DFT results

Compound & Symmetry & System & Theory & Remark & Result \\
\hline
Fe$_2$Co$_3$Pt & Cmmm & (100) plane strained biaxially by +0.8% & GGA-PBEsol & - & theoretical band gap E$_g$ 0.00 eV \\
NiPdSi2 & P21/m & - & SevenNet-l3i5 (machine-learned potential) & without LO-TO splitting & maximum zone-center phonon frequency (no LO-TO splitting) 364 cm⁻¹ \\
WNb & Pm$\bar{3}$m & - & GGA-PBEsol & - & near-Fermi-level density of states (DOS, window half-width ≈ 0.2 eV) 0.577 states/eV per atom; average Fermi velocity 8.306 10⁵ m/s \\
CdNi$_3$O$_4$ & Pm$\bar{3}$m & - & CHGNet 0.3.0 (machine-learned potential) & - & cell volume per atom 10.7 Å3/atom \\
Li$_3$N & P6/mmm & -0.5% axial strain in the [0001] direction & GW (G0W0@PBEsol) & - & theoretical E$_g$ (direct) 2.106 eV \\
Co$_2$PtSi$_6$ & Immm & - & GGA-PBE & - & theoretical density 6.381 g cm⁻³; mean distance to the closest neighbouring atom 2.344 Å; a 3.844 Å; b 5.662 Å; unit-cell parameter c 11.51 Å; mean Pt-site bond distance (CN = 8) 2.498 Å \\
ScGaAl$_2$N$_4$ & Pm & - & LDA & doubtful & hole effective mass m$_h$* harmonically averaged over directions 3.892 m₀ \\
bcc Ta & - & - & r²SCAN & - & near-Fermi-level density of states (DOS, window half-width ≈ 0.2 eV) 1.256 states/eV per atom; average Fermi velocity 6.172 10⁵ m/s \\